First-principles data

| compound | space group | case | theory | longest distance from Se to its first shell of neighbours [Å] | change in volume [%] |
|---|---|---|---|---|---|
| BiGeSe₂Y₄ | Imma | at 1 gigapascals | r2SCAN | 3.058 | -1.407 |
| β-tin(II) selenide | - | at 1 gigapascals | r2SCAN+rVV10 | 2.987 | -2.565 |